crystal & symmetry & theory & Ga–As nearest-neighbor distance [Å] & Rb–As nearest-neighbor distance [Å] & dNN(Cs–Cs) [Å] \\
\hline
CsRb2GaAs2 & Ibam & r²SCAN+rVV10 & 2.56 & 3.34 & 3.46 \\